Calculated properties

BaZnIn4 (space group Cmcm, #63), (110) surface plane, 9.0 Å thick layer by HSE12s (remark: doubtful) → density of states within about 0.2 eV of the Fermi level 0.337 states/eV per atom
TiMoSi4 (space group C2/m), (001) surface, 21.2 Å film by GGA-PBEsol → density of states within about 0.2 eV of the Fermi level 0.532 states/eV per atom
hexagonal FeGe (space group P6/mmm, #191), (10-11) surface plane, 4.8 Å thick layer by GGA-PBEsol → density of states within about 0.2 eV of the Fermi level 0.646 states/eV per atom, spin polarisation near the Fermi level -15.45 %, largest spin moment on one atom 1.952 μB
NbRu3 (space group I4/mmm, #139), (100) surface plane, 7.7 Å thick layer by SOGGA → density of states within about 0.2 eV of the Fermi level 1.170 states/eV per atom
BaPtPdAl2 (space group Cmme) by HSE06 → density of states within about 0.2 eV of the Fermi level 0.534 states/eV per atom
Hf2Ta3 (space group C2/m) by r²SCAN → density of states within about 0.2 eV of the Fermi level 1.110 states/eV per atom
half-Heusler TmAuSn by LDA+U → density of states within about 0.2 eV of the Fermi level 3.005 states/eV per atom, mean Fermi velocity 0.754 10⁵ m/s, spin polarisation near the Fermi level -87.88 %, largest spin moment on one atom 1.500 μB
LaY4Al2 (space group R-3m), (10-11) surface, 13.5 Å film by r2SCAN+SOC → density of states within about 0.2 eV of the Fermi level 1.282 states/eV per atom
ordered LaSe0.8S0.2 (space group I4/mmm, #139), (100) surface plane, 6.3 Å thick layer by TASK (remark: doubtful) → density of states within about 0.2 eV of the Fermi level 0.363 states/eV per atom
TiNi3Zn2 (space group P-3m1, #164), (10-10) surface plane, 3.5 Å thick layer by r²SCAN → density of states within about 0.2 eV of the Fermi level 0.501 states/eV per atom
Hf3Pt2NiAl3 (space group P-62m), (10-10) surface, 6.1 Å film by r²SCAN (remark: doubtful) → density of states within about 0.2 eV of the Fermi level 0.758 states/eV per atom
V2Pt3 (space group I4/mmm, #139), (110) surface plane, 7.6 Å thick layer by HSEsol → density of states within about 0.2 eV of the Fermi level 0.735 states/eV per atom
Ti3AsSe3 (space group P63/m, #176), (11-20) surface plane, 9.8 Å thick layer by HSEsol → density of states within about 0.2 eV of the Fermi level 0.314 states/eV per atom
RhCu (space group I41/amd, #141), (110) surface plane, 11.7 Å thick layer by r²SCAN → density of states within about 0.2 eV of the Fermi level 1.231 states/eV per atom
TaCuGe (space group Pnma), (001) surface, 7.4 Å film by HSE06 → density of states within about 0.2 eV of the Fermi level 0.385 states/eV per atom
Hf2GaN (space group R3m, #160), (11-20) surface plane, 9.5 Å thick layer by GGA-PBEsol → density of states within about 0.2 eV of the Fermi level 0.537 states/eV per atom
In2SSeTe (space group Cm, #8) by HSE06+D3(BJ) → density of states within about 0.2 eV of the Fermi level 0.211 states/eV per atom
Sc2PdCuAl4 (space group Amm2), (010) surface, 10.3 Å film by HSE06 → density of states within about 0.2 eV of the Fermi level 0.307 states/eV per atom
CaMgYZn (space group F-43m, #216), (110) surface plane, 10.4 Å thick layer by HSE06 → density of states within about 0.2 eV of the Fermi level 0.602 states/eV per atom
ScNi (space group Pm-3m, #221), (110) surface plane, 17.7 Å thick layer by HSE06 → density of states within about 0.2 eV of the Fermi level 0.539 states/eV per atom
IrSnS4 (space group C2/m) by HSE12 → density of states within about 0.2 eV of the Fermi level 0.480 states/eV per atom
Ca2Pt2Ge (space group Fdd2) by r2SCAN+SOC → density of states within about 0.2 eV of the Fermi level 0.358 states/eV per atom
ordered MgZr0.5Ti0.5 (space group P4mm, #99), (110) surface plane, 6.3 Å thick layer by GGA-PBEsol → density of states within about 0.2 eV of the Fermi level 1.469 states/eV per atom
W5Mo3 (space group P4/mmm), (110) surface, 8.9 Å film by r²SCAN (remark: doubtful) → density of states within about 0.2 eV of the Fermi level 0.765 states/eV per atom
Ca2FeO3Br (space group P4/nmm), sheet, 1 layer by rVV10 (remark: not the ground state) → density of states within about 0.2 eV of the Fermi level 0.463 states/eV per atom, spin polarisation near the Fermi level -77.91 %, largest spin moment on one atom 3.302 μB
CoPt5 (space group P4/mmm, #123), (101) surface plane, 10.6 Å thick layer by LDA → density of states within about 0.2 eV of the Fermi level 1.450 states/eV per atom, spin polarisation near the Fermi level -10.00 %, largest spin moment on one atom 1.955 μB
ScIrCoGa (space group F-43m, #216), (110) surface plane, 6.4 Å thick layer by r²SCAN (remark: doubtful: the cells may be in different spin or electronic states, so their differences needn't come from the stated change) → density of states within about 0.2 eV of the Fermi level 0.678 states/eV per atom
ZrPd2Au (space group I4/mmm, #139), (100) surface plane, 6.0 Å thick layer by r²SCAN → density of states within about 0.2 eV of the Fermi level 0.859 states/eV per atom
TiVC (space group R3m, #160) by r²SCAN → density of states within about 0.2 eV of the Fermi level 0.833 states/eV per atom, mean Fermi velocity 2.824 10⁵ m/s
BaRuZnP, (100) film, about 8 Å thick (on the ordered crystal's own axes), with Fe for the outermost Ru by GGA-PBEsol → density of states within about 0.2 eV of the Fermi level 0.721 states/eV per atom, spin polarisation near the Fermi level -43.49 %, largest spin moment on one atom 1.053 μB
CaNi2SiAs (space group I4mm, #107), (100) surface plane, 7.9 Å thick layer by r²SCAN → density of states within about 0.2 eV of the Fermi level 0.555 states/eV per atom
LaIrGeN, (100)-oriented film, ≈10-Å-thick layer, indices in the ordered crystal's lattice basis by r²SCAN → density of states within about 0.2 eV of the Fermi level 0.331 states/eV per atom